1. monoclinic ZrO2 [No. 14], nearest-neighbor Va_O–Y_Zr pair, charge 0, spin 1/2, on the O site with 3 Zr at a mean 2.09 Å, about C1 symmetry, nucleus: Zr with 6 O at 2.04 to 2.26 Å, with the most spin: PBEsol on HSE06 geometries (remark: not checked against measurements) quadrupolar coupling constant of ⁹¹Zr -49.9 MHz
2. HfZrO4 [Pc], Sc on Hf's site next to Y on Zr's site, polar orthorhombic phase, Hf and Zr in alternate (001) planes, charge -1, spin 1/2, about C1 symmetry, nucleus: Zr with 7 O at 1.99 to 2.27 Å, 3.13 Å from the atom with the most spin: r2SCAN on HSE06 geometries (remark: this charge is never the stable one) quadrupolar coupling constant of ⁹¹Zr 29.1 MHz, net spin within the atom's Voronoi cell -0.005 electrons